Simulation summary

At the r2SCAN+rVV10 level, initially bare Ir(100), after adsorbing 20.4 F per nm² (1.18 nm² cell) (remark: a rebuilt layer, which a real surface needn't reach) shows a mean Bader charge (added F bonded to 2 Ir) of -0.55 e and a mean F-Ir bond length (added F bonded to 2 Ir) of 2.069 Å.
According to r2SCAN+rVV10, bare TiO<sub>2</sub>-terminated tetragonal SrTiO<sub>3</sub>(001) after adsorption of 5.0 HCl per nm² (surface area of 1.21 nm² per cell) (remark: a rebuilt layer, which a real surface needn't reach) has a mean Bader charge (added H bonded to 1 O) of 0.62 e and a mean H-O bond length (added H bonded to 1 O) of 0.976 Å.